| formula | space group | theory | shortest Hg nearest-neighbour distance [Å] | longest center-to-vertex distance in the Hg coordination polyhedron [Å] |
|---|---|---|---|---|
| Ag<sub>2</sub>HgSiO<sub>4</sub> | No. 7 | DFT (PBEsol) | 2.250 | 2.354 |